| crystal | space group | system | functional | remark | result |
|---|---|---|---|---|---|
| AlNaAsH | P6_3mc, #186 | - | HSE | - | average volume per atom 18.7 Å³/atom |
| Al4AgZnAu4Sr2 | C2/m, #12 | 2 GPa | WC | - | electronic DOS in a window of about ±0.4 eV centered on the Fermi energy 0.349 states/eV per atom |
| Hg3Cd3S4Te2 | P3m1, #156 | - | r²SCAN | without LO-TO splitting | highest phonon wavenumber at q = 0 (without LO–TO splitting) 277 cm-1 |
| PbLaSbO6 | P312, #149 | +2% isotropic strain within the (11-20) plane | PET-MAD-S 1.6 (machine-learned potential) | - | average volume per atom 15.2 Å³/atom |
| RuCuAl2 | Fm-3m | - | GGA-PBEsol | - | K_0 176 GPa |
| W3Al2Ta | P4/mmm, #123 | - | PET-OMat-S (machine-learned potential) | without LO-TO splitting | highest phonon wavenumber at q = 0 (without LO–TO splitting) 342 cm-1 |
| SnAl3Co4 | P4/mmm, #123 | - | GGA-PBEsol | - | average volume per atom 12.1 Å³/atom |
| RbCu4S3 | P4/mmm | on the lattice of KCu4S3 | GGA-PBEsol | - | average nearest-neighbor distance 2.417 Å; average nearest-neighbor distance at the 20-coordinate Rb site 3.562 Å |
| NiCu2SiSe2Te2 | C2, #5 | - | r²SCAN | - | volumetric mass density 5.794 g cm⁻³; average nearest-neighbor distance 2.385 Å; lattice parameter a 12.53 Å; cell parameter along the b axis 5.646 Å; lattice constant c 5.644 Å; interaxial angle β in the conventional cell 115.8 deg |
| Li2KSb | Amm2, #38 | - | GGA-PBEsol | doubtful | direction-averaged optical dielectric constant 6.638; mean long-wavelength refractive index 2.576 |
| LaAgZn2 | F-43m | on the lattice of ScAgZn2 | HISS | - | theoretical band gap 0.00 eV |
| Sn2GePb5 | Cmm2, #35 | +2% isotropic strain within the (001) plane | r²SCAN | - | theoretical band gap 0.00 eV |
| WScO4 | Cmmm, #65 | - | HSE | doubtful: the cells may be in different spin or electronic states, so their differences needn't come from the stated change | electronic DOS in a window of about ±0.2 eV centered on the Fermi energy 0.082 states/eV per atom |
| Al2TaTi | P2/m, #10 | - | LDA | - | electronic DOS in a window of about ±0.2 eV centered on the Fermi energy 0.898 states/eV per atom; average electron speed at the Fermi level 2.924 10⁵ m/s |
| Hf2Sn2SeS | P4mm | - | LDA | - | average volume per atom 19.9 Å³/atom |
| TiSi5C6 | P3m1, #156 | - | PBEsol+SOC | - | hole conductivity effective mass (directional harmonic mean) 0.783 m_e |
| Pb3S2BrCl | Cm | - | LDA | - | theoretical band gap 1.19 eV |
| VZr5N6 | P-3m1, #164 | - | GGA-PBEsol | not the ground state; doubtful | wavenumber of the lowest-lying optical phonon at the Brillouin zone centre (negative if imaginary) 97.93 cm-1 |
| VLiI3 | P6_3/mmc, #194 | - | r²SCAN | not the ground state; doubtful | m_e* 0.55 m_e |
| BaCuAg | Amm2 | - | SevenNet-0 (machine-learned potential) | - | average volume per atom 28.4 Å³/atom |
| Mg2ZnSeTe2 | I-4m2 | - | HISS | - | m_e* 0.19 m_e |
| Cu2RbFrTe2 | C2/m, #12 | - | HSE | - | theoretical band gap 1.27 eV |
| ordered CaHf0.5Zr0.5Sb0.5P1.5 | Pm, #6 | -1% isotropic strain within the (001) plane | HSE | - | theoretical band gap 0.00 eV |
| Ni2Pt7 | P-31m, #162 | +0.8% isotropic strain within the (11-20) plane | HSE | - | average volume per atom 14.7 Å³/atom |